Calculated properties

| crystal | space group | case | theory | remark | γ_surf [J/m²] | lab value |
|---|---|---|---|---|---|---|
| InAs | P42/mnm, #136 | (001) facet, d_slab = 10.8 Å | r²SCAN | - | 0.54 | InAs (F-43m): surface energy = 0.43 J/m² (single crystal, (110) face, indentation) |
| AgCuNiSn | Ama2 | (100) surface, 8.7 Å film | MACE-MPA-0 (machine-learned potential) | - | 0.84 | - |
| CrSc2F8 | C2/m, #12 | (110) facet, d_slab = 10.2 Å | r²SCAN | - | 0.76 | - |
| Au2HoSi2 | I4/mmm, #139 | (100) facet, d_slab = 8.5 Å | MACE-MPA-0 (machine-learned potential) | - | 0.99 | - |
| V4Al3 | I4/mmm | (100) surface, 7.8 Å film | HISS | doubtful: it includes the strain energy of another functional's geometry | 2.53 | - |
| RhMo2Ti2 | I4/mmm, #139 | (110) facet, d_slab = 4.4 Å | r²SCAN | - | 2.52 | - |
| TiNiAl6 | C2/m | (010) surface, 3.9 Å film | PBEsol | - | 1.52 | - |
| NiCoFe | P4/mmm, #123 | (110) facet, d_slab = 6.9 Å | PBEsol | - | 2.74 | - |
| Pt3Te2 | R32, #155 | (10-11) facet, d_slab = 14.1 Å | r²SCAN | - | 0.61 | - |
| KTaO3 | R-3 | (10-11) surface, 13.6 Å film | r2SCAN+SOC | - | 0.59 | - |
| Ni2Ta2GeSi | Pmc21, #26 | (110) facet, d_slab = 9.8 Å | PBEsol | - | 2.81 | - |
| Nb2S | P4/nmm, #129 | (100) facet, d_slab = 6.7 Å | PET-MAD-S 1.6 (machine-learned potential) | - | 2.07 | - |
| NaAsS2 | C2/c | (100) surface, 13.2 Å film | LDA | doubtful: it includes the strain energy of another functional's geometry | 0.40 | - |
| NbW2Mo4 | Fmmm | (110) surface, 3.9 Å film | HSE06 | doubtful: it includes the strain energy of another functional's geometry | 3.35 | - |
| NbGaO4 | P2/c, #13 | (001) facet, d_slab = 12.4 Å | PBEsol | - | 1.34 | - |
| Na2CrF4 | P21/c | (010) surface, 14.0 Å film | PBEsol | - | 0.39 | - |
| AlLiRb2H6 | Fm-3m, #225 | (110) facet, d_slab = 8.4 Å | r2SCAN+D4+SOC | doubtful: it includes the strain energy of another functional's geometry | 0.46 | - |
| SnCoHf2 | P21/m, #11 | (100) facet, d_slab = 16.3 Å | r²SCAN | - | 1.39 | - |
| MoVO5 | Cm, #8 | (010) facet, d_slab = 7.4 Å | BLYP | doubtful: it includes the strain energy of another functional's geometry | 0.51 | - |
| Ga5P4Sb | I-4, #82 | (100) facet, d_slab = 4.4 Å | PET-OMAD-S+D3(BJ) (machine-learned potential) | - | 1.39 | - |
| InAuTi4C2 | P-6m2, #187 | (11-20) facet, d_slab = 7.7 Å | PET-OMat-S (machine-learned potential) | - | 2.03 | - |
| Pd4PtRh | C2/m, #12 | (001) facet, d_slab = 12.6 Å | HSE06 | doubtful: it includes the strain energy of another functional's geometry | 2.00 | - |
| HgCaSrP2 | Cmc21, #36 | (010) facet, d_slab = 8.3 Å | r²SCAN | - | 0.84 | - |
| TiGeO4 | C2/m | (110) surface, 7.0 Å film | PBEsol | - | 0.61 | - |
| NiCu3 | P-6m2 | (11-20) surface, 5.0 Å film | r²SCAN | doubtful: it includes the strain energy of another functional's geometry | 1.97 | - |
| WV2 | P-3m1, #164 | (10-10) facet, d_slab = 14.7 Å | SevenNet-l3i5 (machine-learned potential) | - | 2.99 | - |
| Pt2NiCu9 | P-3m1 | (0001) surface, 18.8 Å film | LDA | doubtful: it includes the strain energy of another functional's geometry | 2.09 | - |
| Cs2LiSb | Cmcm | (010) surface, 8.7 Å film | SG4 | doubtful: it includes the strain energy of another functional's geometry | 0.26 | - |
| GaTi3N | P4/mbm, #127 | (100) facet, d_slab = 11.3 Å | HSE06 | doubtful: it includes the strain energy of another functional's geometry | 2.23 | - |
| Ca2W2N5 | C2/m | (001) surface, 5.7 Å film | PBEsol | - | 0.88 | - |
| In2ScN3 | Immm, #71 | (010) facet, d_slab = 4.6 Å | HSE06 | - | 0.93 | - |
| AuSn | Pm-3m, #221 | (110) facet, d_slab = 14.8 Å | PBEsol+D3(BJ) | doubtful: it includes the strain energy of another functional's geometry | 1.17 | - |